When Mg2PtRhCu4 [I4/mmm] is calculated with SevenNet-l3i5 (machine-learned potential), the cell volume per atom is 14.0 Å³/atom.
When Na2RuCl6 [R-3, no. 148] (on the lattice of Na2RuBr6) is calculated with r²SCAN+rVV10, the magnetic moment per atom is 0.22 Bohr magnetons per atom.